Pnnm CrB4(101)/I4/mmm TiAl3(001) interface
functional: r2SCAN+rVV10
interfacial work of separation: 4.12 J/m^2
d_min (film–substrate): 2.22 Å
V_CPD: 1.03 eV

Sr3GeO [Pnma]
functional: DD-r2SCANH with spin-orbit coupling
computed electronic band gap: 0.89 eV

InAs/InP heterojunction, coherently strained to (001)-oriented InAs0.5P0.5
functional: HSE06 + spin-orbit coupling
conduction band offset (InP relative to InAs): 0.479 eV
valence band offset (InAs relative to InP): 0.405 eV
computed bandgap of InAs: 0.315 eV
computed bandgap of InP: 1.20 eV
expt.: the interface of InP with InAs: conduction band offset 0.5 eV (InP's edge is the higher)

Pm-3m TiIr3(110)/Im-3m W(110) interface
functional: r2SCAN+rVV10
interfacial work of separation: 5.82 J/m^2
d_min (film–substrate): 2.52 Å
V_CPD: -0.240 eV

I-42d AgGaS2(101)/P-4m2 InGaAs2(100) [zincblende (110)] interface, lattice match 4
functional: r2SCAN+rVV10
interfacial work of separation: 0.861 J/m^2
d_min (film–substrate): 2.47 Å
interfacial dipole energy: 0.453 eV

Fm-3m Au(111)/P-62m SrAs(10-10) interface
functional: r2SCAN+rVV10
d_min (film–substrate): 2.55 Å
interfacial dipole energy: 2.50 eV

CdBr2/Bi2Se3 van der Waals heterostructure
functional: r2SCAN+rVV10
interfacial binding energy (E_b): 10.9 meV Å⁻²
vdW gap width: 3.44 Å
interface dipole potential step: -0.0420 eV

P-3m1 AgScSe2(10-10) deposited on P21/m PbTi3O7(001)
functional: r2SCAN+rVV10 with HSE06 band edges
valence band offset (AgScSe2 relative to PbTi3O7): 1.96 eV
conduction band offset (AgScSe2 relative to PbTi3O7): 0.0286 eV